{"formula": "TeAsI", "sg": "No. 12", "xc": "DFT-LDA", "remark": "doubtful: it includes the strain energy of another functional's geometry", "energy difference ΔE with respect to the P3m1 phase [meV/atom]": 26.42}
{"formula": "copper(I) hexafluoroantimonate (CuSbF6)", "sg": "No. 163", "xc": "SevenNet-l3i5 (machine-learned potential)", "remark": "doubtful: it includes the strain energy of another functional's geometry", "energy difference ΔE with respect to the P3m1 phase [meV/atom]": -25.27}
{"formula": "mercury sulfide (HgS)", "sg": "No. 136", "xc": "Stillinger-Weber (force field)", "energy difference ΔE with respect to the P3m1 phase [meV/atom]": 89.19}
{"formula": "ScAgSe2", "sg": "P212121", "xc": "optB86b-vdW", "remark": "doubtful: it includes the strain energy of another functional's geometry", "energy difference ΔE with respect to the P3m1 phase [meV/atom]": -20.32}
{"formula": "ordered Si0.5Sn0.5", "sg": "No. 194", "xc": "SCAN", "remark": "doubtful: it includes the strain energy of another functional's geometry", "energy difference ΔE with respect to the P3m1 phase [meV/atom]": 349.8}
{"formula": "wurtzite MgS", "sg": "P63mc", "case": "started as wurtzite", "xc": "r2SCAN meta-GGA", "energy difference ΔE with respect to the P3m1 phase [meV/atom]": -6.63}
{"formula": "HgPbSe2", "sg": "No. 62", "xc": "WC", "remark": "doubtful: it includes the strain energy of another functional's geometry", "energy difference ΔE with respect to the P3m1 phase [meV/atom]": -4.86}
{"formula": "ZrTaHf", "sg": "No. 129", "xc": "RPA@r²SCAN", "remark": "doubtful: it includes the strain energy of another functional's geometry", "energy difference ΔE with respect to the P3m1 phase [meV/atom]": 26.11}
{"formula": "zincblende cadmium sulphide", "sg": "No. 216", "xc": "DFT-LDA", "energy difference ΔE with respect to the P3m1 phase [meV/atom]": -0.94}
{"formula": "zincblende zinc sulphide", "xc": "LAK", "remark": "doubtful: it includes the strain energy of another functional's geometry", "energy difference ΔE with respect to the P3m1 phase [meV/atom]": -0.32}
{"formula": "BiPbAu", "sg": "No. 70", "xc": "HSE06 hybrid DFT", "remark": "doubtful: it includes the strain energy of another functional's geometry", "energy difference ΔE with respect to the P3m1 phase [meV/atom]": -7.71}